DFT results

According to harmonic transition-state theory on RPBE//rev-vdW-DF2, RuO(Me-amd)* → Ru(Me-amd)* + O* on Ru(10-15) (Me-amd: N,N'-dimethylacetamidinate) has a log10 of the forward rate coefficient in s⁻¹ at 200 °C of 7.1, a log10 of the forward rate coefficient in s⁻¹ at 300 °C of 8.1, a log10 of the forward rate coefficient in s⁻¹ at 400 °C of 8.8 and a base-10 logarithm of the per-site reverse rate constant in s⁻¹ at 300 °C and unit coverages of 1.2.
At the harmonic transition-state theory on optB88-vdW//rev-vdW-DF2 level, H atom transfer from adsorbed SiH2CH3 to the Si-terminated C54-TiSi2(111) surface, leaving SiHCH3* (remark: the same calculation in rev-vdW-DF2 missed its lab check on barriers) shows a log10 of the forward rate coefficient in s⁻¹ at 200 °C of 9.1, a log10 of the forward rate coefficient in s⁻¹ at 300 °C of 9.6, a log10 of the forward rate coefficient in s⁻¹ at 400 °C of 10.0 and a base-10 logarithm of the per-site reverse rate constant in s⁻¹ at 300 °C and unit coverages of 8.2.
At the harmonic transition-state theory on optB88-vdW//rev-vdW-DF2 level, the reaction TiCp(NH)Cl2* → TiCpNCl2* + H* on N/Ti-terminated TiN(100) (remark: the same calculation in rev-vdW-DF2 missed its lab check on barriers) shows a log10 of the forward rate coefficient in s⁻¹ at 200 °C of 2.4, a log10 of the forward rate coefficient in s⁻¹ at 300 °C of 4.3, a log10 of the forward rate coefficient in s⁻¹ at 400 °C of 5.5 and a base-10 logarithm of the per-site reverse rate constant in s⁻¹ at 300 °C and unit coverages of 7.5.
At the harmonic transition-state theory on rev-vdW-DF2 level, the reaction of surface-bound C6H6 with one oxygen adatom to yield an adsorbed CCHCHCHCHCH ring and adsorbed OH on the (211) face of rhodium (remark: this method missed its lab check on barriers) shows a log10 of the forward rate constant in site⁻¹ s⁻¹ at 200 °C and unit coverages of 0.9, a log10 of the forward rate constant in site⁻¹ s⁻¹ at 300 °C and unit coverages of 3.1, a log10 of the forward rate constant in site⁻¹ s⁻¹ at 400 °C and unit coverages of 4.6 and a base-10 logarithm of the per-site reverse rate constant in s⁻¹ at 300 °C and unit coverages of 3.3.
At the harmonic transition-state theory on r2SCAN+rVV10//rev-vdW-DF2 level, the reaction SiH2(CH3)2* → SiH2CH3* + CH3* on Cu(111) (remark: the same calculation in rev-vdW-DF2 missed its lab check on barriers; only an estimate, as no saddle converged) shows a log10 of the forward rate coefficient in s⁻¹ at 200 °C of 2.2, a log10 of the forward rate coefficient in s⁻¹ at 300 °C of 4.0, a log10 of the forward rate coefficient in s⁻¹ at 400 °C of 5.3, a base-10 logarithm of the per-site reverse rate constant in s⁻¹ at 300 °C and unit coverages of 6.9 and a log10 of the reaction probability per gas-surface collision at 300 °C of -4.6.
According to harmonic transition-state theory on rev-vdW-DF2, the SiN* ⟶ N* + Si* dissociation on the Si-terminated (111) facet of CoSi2 (remark: this method missed its lab check on barriers; the surface itself rearranges) has a log10 of the forward rate coefficient in s⁻¹ at 200 °C of -0.7, a log10 of the forward rate coefficient in s⁻¹ at 300 °C of 1.6, a log10 of the forward rate coefficient in s⁻¹ at 400 °C of 3.3 and a base-10 logarithm of the per-site reverse rate constant in s⁻¹ at 300 °C and unit coverages of 8.9.
At the harmonic transition-state theory on RPBE//rev-vdW-DF2 level, the reaction MoCp2* → Mo(cyclo[CCHCHCHCH])(Cp)* + H* on Si-terminated tetragonal MoSi2(112) (remark: the barrier may be too low, as DFT didn't follow the whole path) shows a log10 of the forward rate coefficient in s⁻¹ at 200 °C of -1.4, a log10 of the forward rate coefficient in s⁻¹ at 300 °C of 1.1, a log10 of the forward rate coefficient in s⁻¹ at 400 °C of 2.8 and a base-10 logarithm of the per-site reverse rate constant in s⁻¹ at 300 °C and unit coverages of -6.8.
At the harmonic transition-state theory on optB88-vdW//rev-vdW-DF2 level, the reaction Mo(CH2CHCH2)(Cp)* → Mo(Cp)* + CH2CHCH2* on Mo(111) (remark: the same calculation in rev-vdW-DF2 missed its lab check on barriers; the barrier may be too low, as DFT didn't follow the whole path) shows a log10 of the forward rate coefficient in s⁻¹ at 200 °C of 10.0, a log10 of the forward rate coefficient in s⁻¹ at 300 °C of 10.5, a log10 of the forward rate coefficient in s⁻¹ at 400 °C of 10.9 and a base-10 logarithm of the per-site reverse rate constant in s⁻¹ at 300 °C and unit coverages of 4.4.
According to harmonic transition-state theory on optB88-vdW//rev-vdW-DF2, the reaction TaCp(CO)* → Ta(CO)* + (Cp)* on Al-terminated Al3Ta(110) (remark: the same calculation in rev-vdW-DF2 missed its lab check on barriers; only an estimate, as no saddle converged) has a log10 of the forward rate coefficient in s⁻¹ at 200 °C of -13.2, a log10 of the forward rate coefficient in s⁻¹ at 300 °C of -8.6, a log10 of the forward rate coefficient in s⁻¹ at 400 °C of -5.3 and a base-10 logarithm of the per-site reverse rate constant in s⁻¹ at 300 °C and unit coverages of 7.1.
According to harmonic transition-state theory on RPBE//rev-vdW-DF2, the bond-breaking step H2O* → OH* + H* on oxygen-precovered iridium (111), 5.8 O nm⁻² (surface cell area 1.03 nm²) has a log10 of the forward rate coefficient in s⁻¹ at 200 °C of 2.3, a log10 of the forward rate coefficient in s⁻¹ at 300 °C of 4.1, a log10 of the forward rate coefficient in s⁻¹ at 400 °C of 5.3 and a base-10 logarithm of the per-site reverse rate constant in s⁻¹ at 300 °C and unit coverages of 7.8.
At the harmonic transition-state theory on rev-vdW-DF2 level, the elementary step CH2C(O)NC* + * → CH2CO* + CN* on Ni(111) (remark: this method missed its lab check on barriers) shows a log10 of the forward rate coefficient in s⁻¹ at 200 °C of 8.7, a log10 of the forward rate coefficient in s⁻¹ at 300 °C of 9.6, a log10 of the forward rate coefficient in s⁻¹ at 400 °C of 10.3 and a base-10 logarithm of the per-site reverse rate constant in s⁻¹ at 300 °C and unit coverages of 7.5.
According to harmonic transition-state theory on RPBE//rev-vdW-DF2, the elementary step CCCHCO* + * → CHCC* + CO* on Co(0001) has a log10 of the forward rate coefficient in s⁻¹ at 200 °C of 10.5, a log10 of the forward rate coefficient in s⁻¹ at 300 °C of 11.0, a log10 of the forward rate coefficient in s⁻¹ at 400 °C of 11.5 and a base-10 logarithm of the per-site reverse rate constant in s⁻¹ at 300 °C and unit coverages of 5.9.
According to harmonic transition-state theory on r2SCAN+rVV10//rev-vdW-DF2, the reaction of adsorbed Ti(CH3)2Cl2 with adsorbed H to give adsorbed Ti(CH3)Cl2 and adsorbed CH4 on Al-terminated γ-TiAl(110) (remark: the same calculation in rev-vdW-DF2 missed its lab check on barriers; the slab's lower magnetic state isn't used) has a log10 of the forward rate constant in site⁻¹ s⁻¹ at 200 °C and unit coverages of -3.4, a log10 of the forward rate constant in site⁻¹ s⁻¹ at 300 °C and unit coverages of -0.5 and a log10 of the forward rate constant in site⁻¹ s⁻¹ at 400 °C and unit coverages of 1.6.
According to harmonic transition-state theory on RPBE//rev-vdW-DF2, the reaction HCl* → Cl* + H* on Ni/Si-terminated NiSi(111) precovered with 2.6 Si per nm² (1.16 nm² cell) has a log10 of the forward rate coefficient in s⁻¹ at 200 °C of 9.7, a log10 of the forward rate coefficient in s⁻¹ at 300 °C of 10.0, a log10 of the forward rate coefficient in s⁻¹ at 400 °C of 10.3, a base-10 logarithm of the per-site reverse rate constant in s⁻¹ at 300 °C and unit coverages of 0.1 and a log10 of the reaction probability per gas-surface collision at 300 °C of -4.4.
At the harmonic transition-state theory on rev-vdW-DF2 level, the reaction SiFI3* → SiFI2* + I* on Si-terminated tetragonal WSi2(112) (remark: this method missed its lab check on barriers; the saddle is mainly another motion than the bond's breaking) shows a log10 of the forward rate coefficient in s⁻¹ at 200 °C of 9.8, a log10 of the forward rate coefficient in s⁻¹ at 300 °C of 10.3, a log10 of the forward rate coefficient in s⁻¹ at 400 °C of 10.6 and a log10 of the reaction probability per gas-surface collision at 300 °C of -0.8.
According to harmonic transition-state theory on rev-vdW-DF2, the elementary step CH3CH(CH3)CH3* → CH3CH(CH2)CH3* + H* at the Al/Ir-terminated (110) surface of IrAl (remark: this method missed its lab check on barriers) has a log10 of the forward rate coefficient in s⁻¹ at 200 °C of 5.2, a log10 of the forward rate coefficient in s⁻¹ at 300 °C of 6.4, a log10 of the forward rate coefficient in s⁻¹ at 400 °C of 7.3, a base-10 logarithm of the per-site reverse rate constant in s⁻¹ at 300 °C and unit coverages of 6.4 and a log10 of the reaction probability per gas-surface collision at 300 °C of -4.9.